{"compound": "W2ZnCdO8", "space_group": "No. 3", "system": "(100) biaxial strain, ε = -0.8%", "method": "PBEsol", "remark": "doubtful", "m_h* (harmonic average over directions) [m_0]": 1.053}
{"compound": "AlGaInN3", "space_group": "No. 156", "method": "PBE", "remark": "doubtful", "m_h* (harmonic average over directions) [m_0]": 0.364}
{"compound": "β-MgCl2", "space_group": "P-3m1", "system": "+1.5% biaxial strain in the (0001) plane", "method": "LDA", "m_h* (harmonic average over directions) [m_0]": 1.018, "energy difference ΔE with respect to the unstrained lattice [meV/atom]": 2.232, "average in-plane stress (tensile positive) [GPa]": 1.302}
{"compound": "GaAl6As6P", "space_group": "R3m", "method": "PBE", "m_h* (harmonic average over directions) [m_0]": 0.215}
{"compound": "SnZrO3", "space_group": "P4mm", "method": "RPBE", "m_h* (harmonic average over directions) [m_0]": 0.602, "energy relative to the Pm-3m phase [meV/atom]": -108.0}
{"compound": "LaScAl2O6", "space_group": "P-3m1", "method": "PW91", "m_h* (harmonic average over directions) [m_0]": 1.757}
{"compound": "ordered Sn0.2Si0.8", "space_group": "No. 8", "system": "(010) plane strained biaxially by +1%, remaining dimensions unchanged", "method": "PBE", "remark": "doubtful: the gap is so narrow that the bands may be inverted", "m_h* (harmonic average over directions) [m_0]": 0.173}
{"compound": "ZnCdMg6O8", "space_group": "No. 123", "method": "PBE", "m_h* (harmonic average over directions) [m_0]": 0.643}
{"compound": "PbCsClBr2", "space_group": "No. 123", "system": "uniaxially strained by -4.5% along [100], zero transverse strain", "method": "PBE", "m_h* (harmonic average over directions) [m_0]": 0.152, "energy difference ΔE with respect to the unstrained lattice [meV/atom]": 14.46, "σ (uniaxial, tension positive) [GPa]": -2.682}
{"compound": "Ti2HfBaO7", "space_group": "No. 74", "system": "external pressure of 12 GPa", "method": "PBEsol", "m_h* (harmonic average over directions) [m_0]": 0.707}
{"compound": "ordered Hf0.5Zr0.5F4", "space_group": "No. 3", "method": "PBE+D3(BJ)", "remark": "doubtful", "m_h* (harmonic average over directions) [m_0]": 2.923}
{"compound": "rock-salt CsF", "space_group": "Fm-3m", "system": "at 4 GPa", "method": "r2SCAN", "m_h* (harmonic average over directions) [m_0]": 1.585}
{"compound": "CdSnMg2O4", "space_group": "No. 107", "method": "PBEsol", "remark": "doubtful", "m_h* (harmonic average over directions) [m_0]": 1.915}
{"compound": "Al2InScN4", "space_group": "No. 1", "system": "ordered P1 structure with 67% unlike-atom pairs", "method": "PBE", "remark": "doubtful", "m_h* (harmonic average over directions) [m_0]": 1.053}
{"compound": "Ba2S3", "space_group": "I41md", "system": "+4.5% uniaxial strain along [001]", "method": "GLLB-SC", "m_h* (harmonic average over directions) [m_0]": 1.556}
{"compound": "ordered Rb0.5Li0.5S", "space_group": "No. 156", "method": "r2SCAN", "m_h* (harmonic average over directions) [m_0]": 1.498}